Compound	Space group	Case	Functional	Remark	Highest optical phonon frequency at Γ [cm-1]
Na2SrGeI6	R3	on the lattice of Na2SrSnI6	DFT (PBEsol)	without LO-TO splitting	143